Q: What does DFT (r2SCAN) give for the (001) facet of Ti₂V₂C₃ (space group C2/m, monoclinic) (d_slab = 4.9 Å) (remark: doubtful: a missing or small moment may come from starting with too little spin, or none)?
A: The density of states within about 0.2 eV of the Fermi energy is 0.818 states/eV per atom.

Task: estimate the hybrid DFT (HSE06) result for the (112̄0) facet of BaRh₂Sb (space group R3̄m, rhombohedral) (d_slab = 9.0 Å) (remark: doubtful).
Answer: calculated energy band gap 0.37 eV

Task: estimate the SevenNet-0 (machine-learned potential) result for Ca₄Co₄BC₃ (space group I4mm, tetragonal).
Answer: G_Hill 18.82 GPa, VRH Young's modulus 49.03 GPa, highest zone-center phonon frequency of the computed cell 531.7 cm⁻¹, energy of mixing ΔE_mix (reference states: CaCoC and CaCoB, both in space group P4/nmm) -0.868 meV per atom and Poisson's ratio (Hill) 0.302

Task: estimate the r2SCAN+SOC result for the (110) facet of Y₄CuIn (space group P2₁/m, monoclinic) (d_slab = 8.3 Å) (remark: doubtful: the cells may differ in a second way, such as a distortion that only some of them made, so their differences needn't come from the stated change).
Answer: WF 3.26 eV